CaAu9Bi2 (R-3m); r2SCAN; permittivity at 633 nm (ε1) -2.4; permittivity at 633 nm (ε2) 19
Ge3 Ir4 La2 Sn1 (P-4m2); r2SCAN; permittivity at 633 nm (ε1) 1.3; permittivity at 633 nm (ε2) 16
Ge4 Li4 Sm3 (Immm); r2SCAN; permittivity at 633 nm (ε1) 7.3; permittivity at 633 nm (ε2) 18
Hf3Fe2Zn3 (P-62m); r2SCAN; permittivity at 633 nm (ε1) -4.6; permittivity at 633 nm (ε2) 22
P1 Pd6 Sn1 Sr2 (R-3m); r2SCAN; permittivity at 633 nm (ε1) 0.46; permittivity at 633 nm (ε2) 18
C1 Co2 Sc1 Si1 (Cmcm); r2SCAN; permittivity at 633 nm (ε1) 2.1; permittivity at 633 nm (ε2) 22
Au3 Ni1 Sc4 (P4/mmm); r2SCAN; permittivity at 633 nm (ε1) -1.7; permittivity at 633 nm (ε2) 6.0
LaYPtZn (Amm2); r2SCAN; permittivity at 633 nm (ε1) -8.7; permittivity at 633 nm (ε2) 12
BaSrNi4Ge2 (P-6m2); r2SCAN; permittivity at 633 nm (ε1) -0.28; permittivity at 633 nm (ε2) 9.5
CaMgIn2 (P4/mmm); r2SCAN; permittivity at 633 nm (ε1) -13; permittivity at 633 nm (ε2) 12
lithium-intercalated graphite (LiC6); r2SCAN; permittivity at 633 nm (ε1) -5.1; permittivity at 633 nm (ε2) 0.53
C2 In1 Nb4 Sb1 (P-6m2); r2SCAN; permittivity at 633 nm (ε1) 1.9; permittivity at 633 nm (ε2) 22
Sc2 Si5 W4 (Ibam); r2SCAN; permittivity at 633 nm (ε1) 11; permittivity at 633 nm (ε2) 22
Al2 La1 Ni2 (Fddd); r2SCAN; permittivity at 633 nm (ε1) -3.3; permittivity at 633 nm (ε2) 14
Heusler Cu2ZrAl; r2SCAN; permittivity at 633 nm (ε1) -0.05; permittivity at 633 nm (ε2) 17
Ge2 Ni1 Pd3 (Ibam); r2SCAN; permittivity at 633 nm (ε1) -4.4; permittivity at 633 nm (ε2) 20
Ag4 Sn1 Sr2 Zn3 (P-4m2); r2SCAN; permittivity at 633 nm (ε1) -20; permittivity at 633 nm (ε2) 14
Al1 C2 In1 Zr4 (P-6m2); r2SCAN; permittivity at 633 nm (ε1) 2.9; permittivity at 633 nm (ε2) 17
Au6 Ga1 Ge1 (P-1); r2SCAN; permittivity at 633 nm (ε1) -21; permittivity at 633 nm (ε2) 20
Ag2ZnSnTe4 (I-42m); r²SCAN+rVV10; permittivity at 633 nm (ε1) 8.9; permittivity at 633 nm (ε2) 3.9
Co2 Ir1 (P6/mmm); r2SCAN; permittivity at 633 nm (ε1) -2.9; permittivity at 633 nm (ε2) 39
CrB-type ScGa; r2SCAN; permittivity at 633 nm (ε1) -2.3; permittivity at 633 nm (ε2) 16
Cu4 Hf2 Ni3 (C2/m); r2SCAN; permittivity at 633 nm (ε1) -7.3; permittivity at 633 nm (ε2) 20
Au4 Ca1 Ge2 (C2/m); r2SCAN; permittivity at 633 nm (ε1) -4.6; permittivity at 633 nm (ε2) 26
Nb2 Se1 (C2/m); r2SCAN; permittivity at 633 nm (ε1) 2.4; permittivity at 633 nm (ε2) 22
Ni1 Pd1 Y2 (Pmn2_1); r2SCAN; permittivity at 633 nm (ε1) -3.0; permittivity at 633 nm (ε2) 19
ErZnGa (P63mc); r2SCAN; permittivity at 633 nm (ε1) -8.3; permittivity at 633 nm (ε2) 27
In1 Ni2 Sn1 (Pmm2); r2SCAN; permittivity at 633 nm (ε1) -6.2; permittivity at 633 nm (ε2) 11
B2 Mo1 Nb2 Ru5 (P4/mbm); r2SCAN; permittivity at 633 nm (ε1) 26; permittivity at 633 nm (ε2) 33
Sc2RuB6 (Pbam); r2SCAN; permittivity at 633 nm (ε1) 11; permittivity at 633 nm (ε2) 20
Al3 Cu2 Mn1 (P4/mmm); r2SCAN; permittivity at 633 nm (ε1) -5.0; permittivity at 633 nm (ε2) 26
P1 S1 Y1 (P4/nmm); r2SCAN; permittivity at 633 nm (ε1) -2.1; permittivity at 633 nm (ε2) 5.8